DFT results

Ca3Y2Te3Se2 [R3m] by r2SCAN -> crystallographic density Dx 4.88 g/cm³, decomposition energy ΔEd (compound minus competing phases) 27 meV/atom, atomization energy per atom 4.57 eV atom⁻¹, Fermi-level density of states 0.18 per eV per atom
Al25Si4 [I-43m, No. 217] by r2SCAN -> spin polarization of the current (negative for minority spin) 0.00 %, smallest unscreened plasma frequency for any polarisation direction 5.95 eV, max. eigenvalue of the ωp tensor 5.95 eV, resistivity–mean free path product 11.4 10⁻¹⁶ Ω m², resistivity–mean free path product along the most favorable axis 11.4 10⁻¹⁶ Ω m², resistivity times electron mean free path along the axis where the product is largest 11.4 10⁻¹⁶ Ω m²
B2HfTaW [P4/mbm, No. 127] by PBEsol -> V/N 12 Å3/atom
thallous fluoride (TlF) [P4/nmm, No. 129] by r²SCAN+rVV10 -> magnetization M 0.0 μ_B/atom